Calculated properties

[rVV10] thallium(I) oxide (Tl2O) (space group R-3m, rhombohedral), 2D sheet, N = 4 layers: hole conductivity effective mass (directional harmonic mean) = 2.798 m₀